Simulation summary

Li2Mg2In (R-3m) by PBE → total magnetic moment per atom 0.00 μB/atom